Within EAM (force field), Co2Pt2Ni3 in C2/m, #12 is found to have a minimum optical phonon frequency ω_min at the Γ point (imaginary modes negative) of 83.21 cm-1.
Within MACE-MPA-0 (machine-learned potential), BaFeSi3 in I4mm, #107 is found to have a minimum optical phonon frequency ω_min at the Γ point (imaginary modes negative) of 153.5 cm-1.
ZrAuZn2 in F-43m, #216 was studied in DFT-PBEsol, where its minimum optical phonon frequency ω_min at the Γ point (imaginary modes negative) equals 116.6 cm-1.
PtTeSe4 in C2/m, #12 was studied in rVV10, where its minimum optical phonon frequency ω_min at the Γ point (imaginary modes negative) equals 63.74 cm-1.
Ti3Rh in Cmcm was studied in DFT-PBEsol, where its minimum optical phonon frequency ω_min at the Γ point (imaginary modes negative) equals 136.3 cm-1.
Within DFT-PBEsol, B3PAsSb in Cm, #8 is found to have a minimum optical phonon frequency ω_min at the Γ point (imaginary modes negative) of 145.9 cm-1.
Within PET-OMat-S (machine-learned potential), Ti3Pt2NiGe3 in P3m1, #156 is found to have a minimum optical phonon frequency ω_min at the Γ point (imaginary modes negative) of 68.07 cm-1.
Rh4Ni in R-3m, #166 was studied in DFT (r2SCAN), where its minimum optical phonon frequency ω_min at the Γ point (imaginary modes negative) equals 81.27 cm-1.
AuAg4Al in Cmmm, #65 was studied in EAM (force field) (remark: doubtful: it relaxed to a cell whose proportions differ from the given one's by over 8%), where its minimum optical phonon frequency ω_min at the Γ point (imaginary modes negative) equals 83.21 cm-1.
Within PET-OMAD-S (machine-learned potential), Ru2AlSi in P4/mmm, #123 is found to have a minimum optical phonon frequency ω_min at the Γ point (imaginary modes negative) of 117.9 cm-1.
NbRhNi2 in Pmmn was studied in SevenNet-l3i5 (machine-learned potential), where its minimum optical phonon frequency ω_min at the Γ point (imaginary modes negative) equals 101.0 cm-1.
Nb4NiAs in P4/mcc, #124 was studied in DFT-PBEsol, where its minimum optical phonon frequency ω_min at the Γ point (imaginary modes negative) equals 113.7 cm-1.
Sc5Bi4Se in I4/mmm, #139 was studied in DFT-PBEsol, where its minimum optical phonon frequency ω_min at the Γ point (imaginary modes negative) equals 32.51 cm-1.
Within DFT-PBEsol, MgBeSn2As4 in I-4, #82 is found to have a minimum optical phonon frequency ω_min at the Γ point (imaginary modes negative) of 64.66 cm-1.
Within DFT (LDA), SnHgSe2 in R3m, #160 is found to have a minimum optical phonon frequency ω_min at the Γ point (imaginary modes negative) of 28.80 cm-1.
FeIr2Ni8 in C2/m, #12 was studied in DFT-PBEsol, where its minimum optical phonon frequency ω_min at the Γ point (imaginary modes negative) equals 120.5 cm-1.
Sc4AsTe4 in C2/m, #12 was studied in DFT-PBEsol, where its minimum optical phonon frequency ω_min at the Γ point (imaginary modes negative) equals 65.99 cm-1.
MgY2Rh3 in P-3m1 was studied in DFT-PBEsol, where its minimum optical phonon frequency ω_min at the Γ point (imaginary modes negative) equals 60.89 cm-1.
Within DFT (r2SCAN), RuIr2Co in P4/mmm, #123 (remark: doubtful) is found to have a minimum optical phonon frequency ω_min at the Γ point (imaginary modes negative) of 110.7 cm-1.
CaCoNiSi2 in I-4m2, #119 was studied in DFT-PBEsol, where its minimum optical phonon frequency ω_min at the Γ point (imaginary modes negative) equals 195.3 cm-1.
wolframite-type magnesium molybdate in P2/c, #13 was studied in PET-MAD-S 1.6 (machine-learned potential), where its minimum optical phonon frequency ω_min at the Γ point (imaginary modes negative) equals 100.8 cm-1.
Ga2Sn2Bi in I4/mmm was studied in DFT-PBEsol, where its minimum optical phonon frequency ω_min at the Γ point (imaginary modes negative) equals 52.72 cm-1.
SnGeTe3 in P-31m, #162 was studied in rVV10, where its minimum optical phonon frequency ω_min at the Γ point (imaginary modes negative) equals 15.59 cm-1.
La2Cu6P3 in P-62m was studied in PET-OMat-S (machine-learned potential), where its minimum optical phonon frequency ω_min at the Γ point (imaginary modes negative) equals 84.85 cm-1.
Ca3Cu2O5 in Immm, #71 was studied in DFT-PBEsol, where its minimum optical phonon frequency ω_min at the Γ point (imaginary modes negative) equals 81.28 cm-1.
Within SevenNet-0 (machine-learned potential), Y2Ta2C3 in C2/m, #12 is found to have a minimum optical phonon frequency ω_min at the Γ point (imaginary modes negative) of 94.55 cm-1.
Within DFT-PBEsol, K2SiH6 in P-3m1 is found to have a minimum optical phonon frequency ω_min at the Γ point (imaginary modes negative) of 114.1 cm-1.
Within rVV10, Sb6STe8 in Cm, #8 is found to have a minimum optical phonon frequency ω_min at the Γ point (imaginary modes negative) of 30.29 cm-1.
Within PET-MAD-S 1.6 (machine-learned potential), Sr2Mg6Sn3 in P-62m, #189 is found to have a minimum optical phonon frequency ω_min at the Γ point (imaginary modes negative) of 69.91 cm-1.
AgAuPdSn in F-43m, #216 was studied in DFT-PBEsol, where its minimum optical phonon frequency ω_min at the Γ point (imaginary modes negative) equals 95.15 cm-1.
Within DFT-PBEsol, Na2Li2HfO4 in C2/m is found to have a minimum optical phonon frequency ω_min at the Γ point (imaginary modes negative) of 140.3 cm-1, a one-third of the trace of the high-frequency dielectric tensor of 3.223 and a zero-frequency electronic refractive index (directional average) of 1.795.
Ti4InGeN2 in P-6m2 was studied in DFT-PBEsol, where its minimum optical phonon frequency ω_min at the Γ point (imaginary modes negative) equals 76.42 cm-1.